Compound	Symmetry	Case	Functional	Remark	Result
wurtzite aluminum nitride	-	pair made of Li at the Al position and O at the N position, charge 0, spin 1/2, about Cs symmetry, nucleus: N with 4 Al at 1.89 to 1.91 Å, 2.89 Å from the atom with the most spin, mean of 2 alike	HSE06	-	isotropic ¹⁴N hyperfine coupling a 3.45 MHz; axial ¹⁴N hyperfine coupling b (A∥ = a + 2b) 2.53 MHz; quadrupole coupling eQVzz/h of ¹⁴N 0.22 MHz; field-gradient asymmetry η 0.40; net spin on the atom (in its Voronoi cell) 0.043 electrons; net s spin on the atom (in its PAW sphere) 0.002 electrons
α-gallium nitride	-	pair made of F at the N position and Zn at the Ga position, charge 0, spin 1/2, about C1 symmetry, nucleus: N with 4 Ga at 1.94 to 1.96 Å, 1.96 Å from the atom with the most spin, the lower in isotropic coupling's size of 2 such	DD-PBE0 on HSE06 geometries	this charge is never the stable one	isotropic ¹⁴N hyperfine coupling a 25.9 MHz; axial ¹⁴N hyperfine coupling b (A∥ = a + 2b) 2.60 MHz; quadrupole coupling eQVzz/h of ¹⁴N -0.20 MHz; net spin on the atom (in its Voronoi cell) 0.059 electrons
h-BN	P63/mmc	Al on B's site next to a vacancy of N, at the measured lattice, charge 0, spin 1/2, about C2 symmetry, nucleus: N with 2 B at 1.41 to 1.43 Å and 1 Al at 1.79 Å, 2.9 Å from the atom with the most spin, mean of 2 alike	HSE06	-	isotropic ¹⁴N hyperfine coupling a 2.80 MHz; axial ¹⁴N hyperfine coupling b (A∥ = a + 2b) 0.61 MHz; quadrupole coupling eQVzz/h of ¹⁴N -1.35 MHz; field-gradient asymmetry η 0.14; net spin on the atom (in its Voronoi cell) 0.010 electrons; net s spin on the atom (in its PAW sphere) 0.001 electrons